Q: What does LAK on r2SCAN+rVV10 geometries give for 2H-WSe2 (space group P63/mmc) with Fe replacing 4.17% of the W atoms (6.7×10²⁰ cm⁻³) (layered bulk crystal, neutral dopants repeated periodically, lattice constants of the undoped crystal (r2SCAN+rVV10), site symmetry -6m2, SOC excluded) (remark: not checked against measurements; another form is close in energy, and other methods may prefer it; the valence band edge is ill-defined)?
A: The centroid of the second-lowest minority-spin Fe d band in the conduction band, measured from the valence band maximum is 2.12 eV, the second-lowest minority-spin Fe d conduction-band level, bottom above the VBM is 2.02 eV, the top of the second-lowest minority-spin Fe d state within the conduction band, measured from the VBM is 2.16 eV, the occupancy of the second-lowest spin-minority Fe d band inside the conduction band is 0.0 % and the Fe weight of the second-lowest minority-spin Fe d state in the conduction band is 57 %.